DFT results

1. antipolar orthorhombic (Pbca) HfO2 doped with 12.5 cat.% La, charge-compensated by oxygen vacancies on 3.12% of the O sites, film constrained in plane to the (111) net of the polar phase, biaxially strained by -2%, own lowest-energy orientation, alloy modeled by one Hf28La4O62 SQS: r²SCAN+rVV10 (remark: not checked against measurements) short lattice constant of the pseudocubic cell 5.016 Å, median of the three pseudocubic lattice parameters 5.125 Å, longest cell edge in the pseudocubic setting 5.245 Å
2. polar orthorhombic (Pca21) ZrO2 with La on 6.25% of the cation sites and compensating vacancies on 1.56% of the O sites, clamped to the polar phase's (111) plane at +2% biaxial strain, in its own lowest orientation, one quasi-random Zr30La2O63 cell: r²SCAN+rVV10 (remark: not checked against measurements) short lattice constant of the pseudocubic cell 5.129 Å, median of the three pseudocubic lattice parameters 5.160 Å, longest cell edge in the pseudocubic setting 5.343 Å